Calculations on LiCrBr₄ in P2/m with HISS yield a highest spin moment of any atom of 3.059 μB.
Calculations on a neutral vacancy on the indium sublattice (next to 2 Ag, 6 In and 3 Ni) in NiAg₃In₆ in P3m1 (30 atoms/cell) with WC yield a density of states N(E) averaged over approximately EF ± 0.4 eV of 0.328 states/eV per atom.
Calculations on substitutional copper on the germanium site (4-fold site) in Sr₂Ir₄InGe₃ in C222 (1/9 substitution) with GGA-PBEsol yield a substitution energy of 0.97 eV.
In experiments on undoped ZnMoO4 (wolframite, P2/c), the band gap is 3.22 eV. With HSE, we obtain for substitutional tin on the zinc site in monoclinic zinc molybdenum oxide (1/4 substitution) a calculated largest gap near EF of 3.118 eV and a calculated energy gap between occupied and unoccupied states of 0.067 eV.
Calculations on the Ga₃PAs₂(110) surface in C222₁ (film thickness 5.3 Å) with WC (remark: doubtful: the cells may differ in a second way, such as a distortion that only some of them made, so their differences needn't come from the stated change) yield a valence band maximum below the vacuum level of 4.71 eV.
With r2SCAN+SOC, we obtain for a neutral interstitial hydrogen atom in MoCr₄Pt in F4̄3m (24-atom host supercell, chemical potentials taken from the elemental phases) an energy of formation of 0.42 eV.
Calculations on NaAg2TlSe2 in P-3m1 with r²SCAN yield an E_form of -0.51 eV per atom.
Calculations on WMo2Ru3 in P-6m2 with GGA-PBEsol yield a B0 of 311 GPa.
Calculations on a neutral vacancy on the oxygen sublattice (site 3 of 3) in Sr₃Ta₂O₇ in I4/mmm (24-atom host supercell, chemical potentials taken from the elemental phases) with r²SCAN yield an energy of formation of 6.39 eV.
Calculations on the IrPTe(001) surface in P2₁3 (film thickness 15.1 Å) with HISS yield a calculated energy band gap of 1.17 eV.
With HSEsol, we obtain for the Ba₂PtAl(112̄0) surface in R3m (film thickness 8.9 Å) a calculated energy band gap of 0.00 eV.
With r2SCAN+SOC, we obtain for substitutional scandium on the calcium site in Ca₂NbNi₃As₄ in C222 (1/6 substitution) a density of states N(E) averaged over approximately EF ± 0.4 eV of 0.474 states/eV per atom.
With r²SCAN, we obtain for a neutral interstitial hydrogen atom in Na₂ThF₆ in P321 (27 atoms/cell) a cell spin magnetic moment of 1 μB and a highest spin moment of any atom of 0.344 μB.
Calculations on a neutral vacancy on the vanadium sublattice in CaCo₃V₄O₁₂ in Im3̄ (40-atom host supercell, chemical potentials taken from the elemental phases) with GGA-PBEsol (remark: doubtful) yield an energy of formation of 5.01 eV.
With HISS, we obtain for the Ta₂TiSiC₄(112̄0) surface in P3m1 (film thickness 8.2 Å) a calculated energy band gap of 0.00 eV.
With r²SCAN, we obtain for substitutional chromium on the platinum site in Li₂PtH₆ (lithium hexahydridoplatinate(IV)) in Fm3̄m (1/8 substitution) a substitution energy of 5.04 eV.
Calculations on the alpha-TiPt(110) surface (film thickness 7.1 Å) with HSE yield a calculated energy band gap of 0.00 eV.
Calculations on Na substituting for Nb (8-fold site) in Nb5Si3 in P63/mcm (1 in 20) with SCAN+rVV10 (remark: doubtful: it includes the strain energy of another functional's geometry) yield a substitution energy of 3.05 eV.
Calculations on Sn2Ge3Se4Te in Cm with GGA-PBEsol yield a lowest zone-center optical phonon frequency (negative if imaginary) of 46.13 cm-1.
With PBEsol+DMFT, we obtain for Ta₂NbVN₄ in P6̄m2 a long-time d-shell moment in the paramagnet (maximum over sites) of 0.066 μB and a largest instantaneous d-electron local moment of 1.686 μB.
Calculations on an isolated sheet of Pb₂CdI₆ in P3̄1m (2 ML) with rev-vdW-DF2 yield a cleavage energy Ecl of 0.18 J/m².
With r²SCAN, we obtain for a neutral Sr vacancy (15-fold site) in Sr3Zn3Al in P-1 (28-atom cell) an avg. 1NN radial relaxation around the defect (+ outward, − inward) of -0.102 Å and a greatest distance moved by any host atom of 1.413 Å.
With r2SCAN-L, we obtain for substitutional gold on the nickel site in Zr₃CoNiSi₃ in Amm2 (1/6 substitution) a density of states N(E) averaged over approximately EF ± 0.4 eV of 0.669 states/eV per atom.
With HSE06+D3, we obtain for an isolated sheet of NaCN₄H₃O in Pmma (2 ML) a cleavage energy Ecl of 0.91 J/m².